{"formula": "Co-Pt-Ni compound Co3Pt4Ni2", "case": "(100) film, about 8 Å thick (on the ordered crystal's own axes), with Pd for the outermost Pt", "xc": "HSE06", "calculated band gap [eV]": 0.00}
{"formula": "Sc2HfB6", "sg": "P6/mmm", "case": "neutral C interstitial, 27-atom cell, from the pure elements", "xc": "r2SCAN+SOC", "remark": "doubtful: it includes the strain energy of another functional's geometry", "defect formation energy [eV]": 3.46}